Computed values

pristine tantalum (110) substrate, surface Ta atom (bonded to 10 Ta, and to 2 Cl of the adsorbate; 0.1 Å above the adsorbate-free surface's top heavy atom) beside reacted Si2Cl6 (split into ClSi (on Ta), 5 × Cl (on Ta) and Si (on Ta)), surface coverage 0.81 nm⁻² / r2SCAN+rVV10 (remark: other products may be lower) / lower end of the Ta–Ta bond-length range: 2.83 angstrom / d_max(Ta–Ta): 3.34 angstrom / min. Ta-Cl bond length (Cl in adsorbate): 2.53 angstrom / maximum bond length r_max(Ta–Cl_ads): 2.54 angstrom